Calculated properties

- surface reaction HCOOH_ads → CHOH_ads + O_ads on Ir(111) with 2.9 × 10¹⁴ cm⁻² of preadsorbed PF$_3$, 1.03 nm² cell: rev-vdW-DF2 (remark: this method missed its lab check on clean surfaces' barriers; any barrier to entering the layer is left out) transition-state energy relative to the gas-phase reactant 0.22 eV
- HCOOH* dissociation into HCO* and OH* on Ru(0001) with 4.9 preadsorbed C$_2$H$_5$ per nm², 1.02 nm² cell: RPBE//rev-vdW-DF2 (remark: the layer has a lower arrangement that the search missed; the search may have missed a lower arrangement of the layer; any barrier to entering the layer is left out) transition-state energy relative to the gas-phase reactant 1.04 eV
- the reaction Rh(MeCp)(chd)* → Rh(cyclo[C(CH2)CHCHCHCH])(chd)* + H* on Rh(111) precovered with 10.2 H per nm², 1.57 nm² cell, chd: 1,3-cyclohexadiene: optB88-vdW//rev-vdW-DF2 (remark: the same calculation in rev-vdW-DF2 missed its lab check on clean surfaces' barriers; any barrier to entering the layer is left out) transition-state energy relative to the gas-phase reactant -0.73 eV
- HCOOH(a) → HCOO(a) + H(a) on the Mo(321) surface with a preadsorbed chlorine density of 7.2 atoms/nm², 1.11 nm² cell: optB88-vdW//rev-vdW-DF2 (remark: the same calculation in rev-vdW-DF2 missed its lab check on clean surfaces' barriers; any barrier to entering the layer is left out) transition-state energy relative to the gas-phase reactant -0.71 eV
- RhCl(CO)$_2$* → RhCl(CO)* + CO* on the Al/Rh-terminated RhAl(110) surface with 15.8 preadsorbed Al atoms/nm², 1.01 nm² cell: optB88-vdW//rev-vdW-DF2 (remark: the same calculation in rev-vdW-DF2 missed its lab check on clean surfaces' barriers; the barrier may be far too high, as the path may not begin at the reactant's lowest pose; the saddle has no imaginary mode on a rigid slab; the surface itself rearranges) transition-state energy relative to the gas-phase reactant -3.72 eV